Simulation summary

hydroxylated m-ZrO2(-111) with 4.5 bridging OH/nm², reaction C3H9OSi* + H* → C3H10OSi at a full inhibitor layer of (dimethylamino)trimethylsilane (bound by SiMe3(NMe2) + H* → SiC3H9* + C2H7N; 3.0 per nm²), supercell area of 1.33 nm² by r2SCAN+rVV10 -> q_Bader of the reacting Zr atom at the transition state 2.68 e, q_Bader of the reacting H atom at the transition state 0.64 e
hydroxylated (101) face of α-cristobalite (SiO2) bearing 4.9 Q³ silanols per nm², etch step (*O)3ZrF + H2O(g) → (*O)2ZrF(OH)···*OH (H2O adding across the Zr-O back bond; Zr in place of the reacting Si atom), in-plane cell area of 1.63 nm² by r2SCAN+rVV10 (remark: charges from the smooth valence density) -> QTAIM charge of the reacting Zr atom in the transition state 2.71 e, QTAIM charge of the reacting H atom in the transition state 0.67 e